DFT results

Calculations on Li3NbO4 (Pmn21) with r²SCAN+D3(BJ)-ATM yield a formation energy of -2.63 eV per atom.

Calculations on vanadium nickel germanide (VNiGe) (P2_1/m) with N12 (remark: doubtful: it includes the strain energy of another functional's geometry) yield a formation energy of -0.47 eV per atom.

Calculations on NiAuIn2 (P-3m1) with HSE06 (remark: doubtful: it includes the strain energy of another functional's geometry) yield a formation energy of -0.21 eV per atom.

Calculations on IrGe4 (Ccce) with vdW-DF3-opt1 (remark: doubtful: it includes the strain energy of another functional's geometry) yield a formation energy of -0.11 eV per atom.

With HSE06, we obtain for barium gold zinc germanide (Ba2Au3Zn4Ge) (P-4m2) a formation energy of -0.45 eV per atom.

Calculations on intermetallic W5RuIr4 (P4/mmm) with r2SCAN yield a formation energy of -0.22 eV per atom.

With PET-OMat-S (machine-learned potential), we obtain for Sr5Zn2 (C2/c) a formation energy of -0.10 eV per atom.

With PBEsol, we obtain for YHOSe (P2_1/m) a formation energy of -2.03 eV per atom.

Calculations on Ag8Al (I4/mmm) with PET-OMAD-S (machine-learned potential) yield a formation energy of -0.04 eV per atom.

Calculations on gadolinium bismuth oxide (GdBiO4) (P2_1/c) with SevenNet-l3i5 (machine-learned potential) yield a formation energy of -1.99 eV per atom.

Calculations on magnesium aluminum gallium oxide (Mg2Al3GaO8) (Cm) with r2SCAN yield a formation energy of -2.98 eV per atom.

With MS1, we obtain for intermetallic Nb2Mo3 (P4/mmm) (remark: doubtful: it includes the strain energy of another functional's geometry) a formation energy of -0.12 eV per atom.

With PBEsol, we obtain for intermetallic Ru7Ni3 (P-6m2) a formation energy of 0.07 eV per atom.

With SevenNet-0 (machine-learned potential), we obtain for HfPd4In3 (I4/mmm) (remark: doubtful: it relaxed to a cell whose proportions differ from the given one's by over 8%) a formation energy of -0.60 eV per atom.

With LDA, we obtain for SnGeSe3 (P2_1/c) (remark: doubtful: it includes the strain energy of another functional's geometry) a formation energy of -0.29 eV per atom.

With LDA, we obtain for Sc4SbBi3 (P2/c) (remark: doubtful: it includes the strain energy of another functional's geometry) a formation energy of -0.87 eV per atom.

With r²SCAN+rVV10, we obtain for intermetallic Ru3CuAl4 (P4/mmm) a formation energy of -0.66 eV per atom.

Calculations on magnesium zinc cadmium oxide (Mg4ZnCdO6) (Pm) with optPBE-vdW yield a formation energy of -2.39 eV per atom.

With HSE06, we obtain for Zr3Ti3Ge2Si (P-62m) (remark: doubtful: it includes the strain energy of another functional's geometry) a formation energy of -0.89 eV per atom.

Calculations on intermetallic SrCaAu3Ag (C2) with PET-OMat-S (machine-learned potential) yield a formation energy of -0.63 eV per atom.

With r2SCAN, we obtain for Cd2Hg8SeS3Te6 (Pm) a formation energy of -0.24 eV per atom.

Calculations on MgAlGaSnAs4 (I-4) with r²SCAN+D3(BJ) (remark: doubtful: it includes the strain energy of another functional's geometry) yield a formation energy of -0.45 eV per atom.

Calculations on intermetallic Ir3Zn7 (C2/m) with PBEsol yield a formation energy of -0.20 eV per atom.

Calculations on Ge3N4 (P31c) with GAM (remark: doubtful: it includes the strain energy of another functional's geometry) yield a formation energy of 0.08 eV per atom. Experimentally, Ge3N4 (phase not stated) has a formation enthalpy of -15.7 kcal/mol, or -0.0973 eV/atom (298 K).

Calculations on intermetallic Pd3AgZn (C2/m) with PBEsol yield a formation energy of -0.27 eV per atom.

Calculations on Sr4SiGeO8 (Cmmm) with rSCAN yield a formation energy of -2.91 eV per atom.

With r²SCAN+rVV10, we obtain for a free-standing 2D crystal of platinum niobium telluride (PtNb2Te6) (C2/m) (1 ML) a formation energy of -0.37 eV per atom.

Calculations on Ta2VN3 (R32) with LDA yield a formation energy of -1.84 eV per atom.

With r2SCAN, we obtain for cesium thallium potassium sulfide (CsTlK2S2) (Pmn2_1) a formation energy of -1.06 eV per atom.

With HSE06, we obtain for BeCdHgS3 (P3m1) a formation energy of -0.56 eV per atom.

With SevenNet-l3i5+D3(BJ) (machine-learned potential), we obtain for vacancy-ordered double perovskite rubidium hexachlorozirconate a formation energy of -2.10 eV per atom.

Calculations on calcium copper chloride (CaCuCl4) (I4/mcm) with PET-OMat-S (machine-learned potential) yield a formation energy of -1.58 eV per atom.